We ran r2SCAN+rVV10 on the reaction SnCl4(g) + H* → SnCl3* + HCl(g) (exchange with a surface group; the two bonds swap partners) at a surface Ge atom on Ge(110):H (A = 1.36 nm² per surface cell) and found that its r(Sn-Ge), bond formed, in the product geometry is 2.65 Å.